[r2SCAN+rVV10] MgCl2·H2O (Pnma): net magnetization = 0.0 μB/atom
[r2SCAN+rVV10] Cu2ZnSnTe3Se (Cm): net magnetization = 0.0 μB/atom